{"compound": "fluorinated monoclinic HfO2(-111) surface (18.3 F/nm²)", "system": "surface Hf atom (bonded to 4 F and 4 O; 2.2 Å below the adsorbate-free surface's top heavy atom) beside intact adsorbed trisilylamine, coverage 0.76 × 10¹⁴ cm⁻²", "method": "HSE06 ΔSCF on r²SCAN+rVV10 geometries", "remark": "its lab check passed, but had no case like this; the surface is metastable, as it has a lower form; a bond of the surface opens; less sure for a transition metal in a compound", "Hf 4f7/2 core-level shift with respect to the substrate line [eV]": 1.02}